Simulation summary

crystal & system & functional & remark & 0 K thermochemical threshold energy [eV] \\
\hline
the gas-phase dissociative electron attachment e⁻ + TiCl4(thf) → TiCl4⁻ + THF & thf: tetrahydrofuran & PBE0-D3(BJ)//ωB97X-D3(BJ) & not checked against measurements & -2.28 \\
the gas-phase ion-pair formation e⁻ + GeMe2(NMe2) → GeMe2⁻ + NMe2⁺ (rearranged) + e⁻ & - & CCSD(T)//ωB97X-D3(BJ) & not checked against measurements & 7.28 \\
gas-phase dissociative ionization e⁻ + MgCl(OtBu) → Mg(OtBu) + Cl⁺ + 2 e⁻ & - & CCSD(T)//ωB97X-D3(BJ) & not checked against measurements & 17.69 \\
gas-phase dissociative ionization e⁻ + InMe(Me-amd) → InMe + Me-amd⁺ (rearranged) + 2 e⁻ & Me-amd: N,N'-dimethylacetamidinato & CCSD(T)//ωB97X-D3(BJ) & not checked against measurements & 10.22 \\
gas-phase dissociative electron attachment e⁻ + CrO2(OH)(OiPr) → CrO2(OiPr)⁻ + OH & - & PBE0-D3(BJ)//ωB97X-D3(BJ) & not checked against measurements; the double hybrid and the other functionals disagree & 0.73 \\
Cr(CO)5⁻ formation from gaseous Cr(C2H4)(CO)5 by electron-induced dipolar dissociation with loss of C2H4⁺ & - & B2GP-PLYP-D3(BJ)//ωB97X-D3(BJ) & not checked against measurements; spin-contaminated & 9.85 \\
gas-phase dissociative electron attachment e⁻ + NiH(iPr-amd) → NiH + iPr-amd⁻ & iPr-amd: N,N'-diisopropylacetamidinato & PBE0-D3(BJ)//ωB97X-D3(BJ) & not checked against measurements & 1.24 \\
gas-phase dissociative electron attachment e⁻ + FeCpCl → FeCl⁻ + Cp & - & CCSD(T)//ωB97X-D3(BJ) & not checked against measurements & 2.39 \\
gas-phase dissociative ionization e⁻ + Te(NH2)(OtBu) → Te(OtBu)⁺ + NH2 + 2 e⁻ & - & B2GP-PLYP-D3(BJ)//ωB97X-D3(BJ) & not checked against measurements & 10.19 \\
gas-phase dissociative ionization e⁻ + Ti(NCO)(NMe2)3 → Ti(NMe2)3 + NCO⁺ + 2 e⁻ & - & ωB97M-V//ωB97X-D3(BJ) & not checked against measurements & 16.48 \\
gas-phase electron-impact dissociative ionization GeCl3(O2CH) + e⁻ → O2CH⁺ (rearranged) + GeCl3 + 2e⁻ & - & CCSD(T)//ωB97X-D3(BJ) & not checked against measurements & 11.47 \\
gas-phase dissociative electron attachment e⁻ + TeCl(NEt2) → Te(NEt2) + Cl⁻ & - & PBE0-D3(BJ)//ωB97X-D3(BJ) & not checked against measurements & -0.77 \\
gas-phase dissociative ionization e⁻ + VPhCl3 → VPhCl2⁺ (rearranged) + Cl + 2 e⁻ & - & B2GP-PLYP-D3(BJ)//ωB97X-D3(BJ) & not checked against measurements & 11.28 \\
the gas-phase dissociative ionization e⁻ + CrCp(OH) → CrCp⁺ + OH + 2 e⁻ & - & PBE0-D3(BJ)//ωB97X-D3(BJ) & not checked against measurements & 10.62 \\
gas-phase ion-pair formation e⁻ + InMe2(OAc) → InMe(OAc)⁺ + CH3⁻ + e⁻ & - & CCSD(T)//ωB97X-D3(BJ) & not checked against measurements & 9.25 \\
electron-impact ionization of gaseous TiCl3(hmds) with loss of the hmds ligand as a neutral, giving TiCl3⁺ and 2 outgoing electrons & hmds: bis(trimethylsilyl)amido & ωB97M-V//ωB97X-D3(BJ) & not checked against measurements & 12.74 \\
gas-phase dissociative ionization e⁻ + Hf(NMe2)3(OAc) → Hf(NMe2)2(OAc)⁺ + NMe2 + 2 e⁻ & - & ωB97M-V//ωB97X-D3(BJ) & not checked against measurements & 9.04 \\
gas-phase dissociative ionization e⁻ + Ru(allyl)(CO)2 → Ru(allyl)(CO)⁺ + CO + 2 e⁻ & - & CCSD(T)//ωB97X-D3(BJ) & not checked against measurements & 8.93 \\
gas-phase dissociative ionization e⁻ + La(NMe2)2(OH) → La(NMe2)2 + OH⁺ + 2 e⁻ & - & r2SCAN-D4//ωB97X-D3(BJ) & not checked against measurements & 18.00 \\
the gas-phase dissociative ionization e⁻ + AsCl2(OiPr) → AsCl2⁺ + OiPr + 2 e⁻ & - & r2SCAN-D4//ωB97X-D3(BJ) & not checked against measurements & 11.73 \\
gas-phase ion-pair formation e⁻ + As(NMe2)2 → As(NMe2)⁻ + NMe2⁺ (rearranged) + e⁻ & - & CCSD(T)//ωB97X-D3(BJ) & not checked against measurements & 7.26 \\
gas-phase dissociative ionization e⁻ + AsMe2(NHtBu) → AsMe2⁺ + NHtBu + 2 e⁻ & - & r2SCAN-D4//ωB97X-D3(BJ) & not checked against measurements & 10.42 \\
gas-phase dissociative electron attachment e⁻ + TeMePh → TePh + CH3⁻ & - & PBE0-D3(BJ)//ωB97X-D3(BJ) & not checked against measurements & 2.21 \\
the gas-phase dissociative ionization e⁻ + Zr(MeCp)Me → ZrMe⁺ + MeCp + 2 e⁻ & - & CCSD(T)//ωB97X-D3(BJ) & not checked against measurements & 10.86 \\